Computed values

Crystal  Case  Functional  Remark  Shortest bond length Ti-O [Å]  Longest bond length Ti-O [Å]  Shortest bond length Ti-F (to the adsorbate) [Å]  Longest bond length Ti-F (to the adsorbate) [Å]
hydroxyl-covered anatase TiO<sub>2</sub>(001) with a terminal OH density of 4.7 × 10¹⁴ cm⁻²  surface Ti atom (bonded to 4 O, and to 2 F of the adsorbate; 1.6 Å below the adsorbate-free surface's top heavy atom) beside reacted NF3 (split into NO (with O from the slab, with no bond to the surface) and 3 × F (on Ti)), coverage 0.78 per nm²  r2SCAN+rVV10  the real surface's full reconstruction is left out; other products may be lower  1.75  2.06  1.87  2.01